First-principles data

Experimentally, unstrained SiC (6H, P63mc) has a hole mass of 1 m_e. We ran GGA-PBEsol on 51R-SiC (R3m) (+2% biaxial strain in the (0001) plane) and found that its m_h* (harmonic average over directions) is 0.519 m0, its strain energy E_s is 14.38 meV per atom and its average in-plane stress (tensile positive) is 11.00 GPa.

We ran PBE+D3(BJ) on V2Mo2O11 (R-3m) (-1.5% strain along [0001], no Poisson relaxation) (remark: doubtful) and found that its m_h* (harmonic average over directions) is 2.106 m0.

When Ga3AlP4 (Amm2) (+2% biaxial strain in the (001) plane) is calculated with GGA-PBE, the m_h* (harmonic average over directions) is 0.219 m0, the strain energy E_s is 6.546 meV per atom and the average in-plane stress (tensile positive) is 2.467 GPa.

When Na2HgO2 (I4/mmm) is calculated with GLLB-SC (remark: doubtful), the m_h* (harmonic average over directions) is 2.295 m0.

We ran r²SCAN on AlB3N4 (P-4m2) (+1.5% biaxial strain in the (110) plane) and found that its m_h* (harmonic average over directions) is 0.753 m0, its strain energy E_s is 6.186 meV per atom and its average in-plane stress (tensile positive) is 9.745 GPa.

When Na6AsPO8 (P23) (pressure: 2.5 GPa) is calculated with r²SCAN (remark: doubtful), the m_h* (harmonic average over directions) is 4.536 m0.

When LaPIn2O6 (P-3m1) is calculated with GGA-PBEsol, the m_h* (harmonic average over directions) is 2.803 m0.

When MoSeTe (R3m) is calculated with LDA, the m_h* (harmonic average over directions) is 1.058 m0.

We ran LDA on MgCdZn2O4 (P3m1) (-1% (0001) biaxial strain) (remark: doubtful: the gap is so narrow that the bands may be inverted) and found that its m_h* (harmonic average over directions) is 0.366 m0.

We ran GGA-PBE on ZnCd2Se2Te (P3m1) and found that its m_h* (harmonic average over directions) is 0.153 m0, its shear modulus (VRH average) is 17.15 GPa, its Hill-averaged Young's modulus is 45.59 GPa, its elastic stiffness constant C11 is 71.83 GPa and its elastic stiffness constant C12 is 32.61 GPa.

We ran GGA-PBE on BiSbAs2O10 (P-1) (+2% (100) biaxial strain) and found that its m_h* (harmonic average over directions) is 2.717 m0, its strain energy E_s is 4.175 meV per atom and its average in-plane stress (tensile positive) is 2.478 GPa.

We ran r²SCAN on GeHf5N8 (Pm) (remark: doubtful) and found that its m_h* (harmonic average over directions) is 1.681 m0.

We ran GGA-PBEsol on LiSbS2 (R3m) and found that its m_h* (harmonic average over directions) is 0.281 m0.

We ran rVV10 on AlBN2 (P-6m2) (pressure: 2 GPa) (remark: doubtful) and found that its m_h* (harmonic average over directions) is 1.896 m0.

We ran r²SCAN on LaSbSc2O6 (R32) (pressure: 8 GPa) and found that its m_h* (harmonic average over directions) is 1.274 m0.

We ran r²SCAN on GaAlB2N4 (Amm2) (-1% [100] uniaxial strain) and found that its m_h* (harmonic average over directions) is 0.627 m0, its strain energy E_s is 1.389 meV per atom and its stress along the uniaxial loading direction (positive for tension) is -5.212 GPa.

When Sc2Ge2Te5 (P-3m1) is calculated with rev-vdW-DF2, the m_h* (harmonic average over directions) is 0.629 m0.

We ran GGA-PBE on Ba3ZrTiSnO9 (Amm2) and found that its m_h* (harmonic average over directions) is 1.357 m0.

When ScAl3O6 (R3) is calculated with r²SCAN (remark: doubtful), the m_h* (harmonic average over directions) is 1.086 m0.

When lanthanum lutetium oxide (LaLuO3) (R-3c) is calculated with PW91, the m_h* (harmonic average over directions) is 0.881 m0.

When HfSn3O8 (Pmmm) (under +0.75% shear between [100] and [001]) is calculated with rev-vdW-DF2, the m_h* (harmonic average over directions) is 1.662 m0.

When TaNbO5 (Pm) is calculated with optB88-vdW (remark: doubtful), the m_h* (harmonic average over directions) is 2.210 m0.

When tungsten trioxide (WO3) (P4/nmm) (-0.5% (100) biaxial strain) is calculated with GGA-PBEsol (remark: doubtful), the m_h* (harmonic average over directions) is 1.654 m0.

When Ge3SiO8 (P2/m) (biaxially strained by +2% in the (100) plane, cell otherwise fixed) is calculated with PW91, the m_h* (harmonic average over directions) is 1.477 m0, the strain energy E_s is 12.50 meV per atom and the average in-plane stress (tensile positive) is 10.72 GPa.